Calculated properties

| Crystal | Symmetry | System | Method | Remark | Specific surface energy [J/m²] | lab value |
|---|---|---|---|---|---|---|
| nickel monosilicide(010) surface | Pmmn, No. 59 | 6.5 Å film | PET-OMAD-S (machine-learned potential) | - | 1.88 | - |
| wurtzite gallium antimonide(11-20) surface | P63mc, No. 186 | 10.8 Å film | PET-OMat-S+D3(BJ) (machine-learned potential) | - | 0.62 | - |
| orthorhombic perovskite magnesium metagermanate(100) surface | - | 5.1 Å film | SevenNet-0 (machine-learned potential) | - | 1.03 | - |
| palladium(111) surface | - | 11.2 Å film | GGA-PBE | doubtful: it includes the strain energy of another functional's geometry | 1.31 | Pd (fcc, Fm-3m): mean surface energy 2.1 J/m² |
| TiSi2-type titanium digermanide(001) surface | - | 6.6 Å film | GGA-PBE | - | 1.53 | - |
| Ru3Ir(100) surface | Imm2, No. 44 | 8.1 Å film | PET-OMAD-S (machine-learned potential) | - | 3.64 | - |
| HfTi2N3(10-10) surface | P-3m1, No. 164 | 7.9 Å film | GGA-PBEsol | - | 2.94 | - |
| Ti3Co2NiSi3 | Amm2 | (110) surface, 6.9 Å film | GGA-PBE | doubtful: it includes the strain energy of another functional's geometry | 2.57 | - |